Simulation summary

DFT-LDA predicts that BaSr2CaSe4 (space group Cmmm) (+1.5% biaxial strain in the (010) plane, other dimensions held) has a theoretical smallest direct gap of 1.798 eV.
GW (G₀W₀@r2SCAN) predicts that Sr2PtSe (space group R-3m) has a theoretical smallest direct gap of 2.027 eV.